When the reaction of Al(CH3)3 with N2H4 to form Al(NH2NH)(CH3)2 and CH4 in the gas phase is calculated with PW6B95-D3(BJ)//ωB97X-D3(BJ) (remark: the same calculation in ωB97M-V missed its lab check on activation energies), the 298 K activation enthalpy for the singlet channel measured from the separated-reactant asymptote is 15.8 kJ mol⁻¹.
When the reaction of Rh(CH2CHCH2)(CO)2 with N2H4 to form Rh(NH2NH)(CO)2 and CH3CHCH2 in the gas phase is calculated with PBE0-D3(BJ)//ωB97X-D3(BJ) (remark: the same calculation in ωB97M-V missed its lab check on activation energies), the 298 K activation enthalpy for the singlet channel measured from the separated-reactant asymptote is 55.8 kJ mol⁻¹.
When the gas-phase reaction SiMe3(NiPr2) → SiHMe3 + iPrN=CMe2 is calculated with ωB97M(2)//PBE0-D3(BJ) (remark: not checked against measurements), the ΔH‡_298K for a single step is 324.0 kJ mol⁻¹.
When the gas-phase protolysis Rh(CH2CHCH2)3 + CH3CH(CH3)OH → Rh(CH3CH(CH3)O)(CH2CHCH2)2 + CH3CHCH2 is calculated with ωB97M-V//ωB97X-D3(BJ) (remark: this method missed its lab check on activation energies; the saddle lies below the separated products), the 298 K activation enthalpy for the singlet channel measured from the separated-reactant asymptote is 53.7 kJ mol⁻¹.
When the gas-phase reaction GeMe3(NHiPr) → GeMe3(NH2) + propene is calculated with ωB97M-V//PBE0-D3(BJ) (remark: not checked against measurements), the ΔH‡_298K for a single step is 267.0 kJ mol⁻¹, the Gibbs free energy of activation at 298 K and 1 bar (one step) is 268 kJ mol⁻¹, the Gibbs free energy of activation at 500 K and 1 bar (one step) is 269 kJ mol⁻¹ and the Gibbs free energy of activation at 700 K and 1 bar (one step) is 270 kJ mol⁻¹.
We ran CCSD(T)//PBE0-D3(BJ) on the gas-phase reaction HfMe4 + H2O → HfMe3(OH) + CH4 (remark: not checked against measurements; a structure keeps a stray imaginary mode; the reactants first form a complex; the barrier from the reactants' complex may be much higher) and found that its one-step barrier height in enthalpy at 298 K with respect to the free reactants is -11.8 kJ mol⁻¹.
When the gas-phase reaction TaH(OEt)4 → Ta(OEt)3 + EtOH is calculated with CCSD(T)//PBE0-D3(BJ) (remark: not checked against measurements; the saddle lies below the separated products), the ΔH‡_298K for a single step is 226.8 kJ mol⁻¹.
We ran PBE0-D3(BJ) on the gas-phase reaction AlCpI2 → AlCp + I2 (remark: the same calculation in ωB97M-V missed its lab check on main-group barriers; the saddle lies below the separated products; a bond opens before this saddle, over an unknown barrier) and found that its activation enthalpy ΔH‡ at 298 K, one step is 266.2 kJ mol⁻¹ and its one-step entropy of activation (298 K, 1 bar) is -6 J/(mol K).
When the gas-phase reaction Ru(CH2CHCH2)2(cod) → Ru(cyclo[CH2CH2CHCHCH2CHCHCH])(CH2CHCH2) + CH3CHCH2 (cod: 1,5-cyclooctadiene) is calculated with ωB97M(2)//PBE0-D3(BJ) (remark: the same calculation in ωB97M-V missed its lab check on main-group barriers), the activation enthalpy ΔH‡ at 298 K, one step is 263.8 kJ mol⁻¹.
When the gas-phase reaction POCl3 + NH3 → POCl2(NH2) + HCl is calculated with ωB97M(2)//PBE0-D3(BJ) (remark: not checked against measurements; the barrier from the reactants' complex may be much higher), the one-step barrier height in enthalpy at 298 K with respect to the free reactants is 103.7 kJ mol⁻¹.
When the addition reaction RuOF4 + H2 → RuH(OH)F4 in the gas phase is calculated with r2SCAN-D4//ωB97X-D3(BJ) (remark: not checked against measurements; spin-contaminated), the 298 K activation enthalpy for the singlet channel measured from the separated-reactant asymptote is 174.7 kJ mol⁻¹.
When the gas-phase reaction B(vinyl)Cl2 → BHCl2 + C2H2 is calculated with r2SCAN-D4//PBE0-D3(BJ) (remark: not checked against measurements), the ΔH‡_298K for a single step is 247.3 kJ mol⁻¹.